Simulation summary

gaseous CFCl⁺ (doublet, cation of: chlorofluoromethylene) was studied in ωB97X-D3(BJ), where its C-F internuclear distance equals 1.229 Å, its C-Cl internuclear distance equals 1.586 Å and its Cl–C–F angle equals 129 degrees.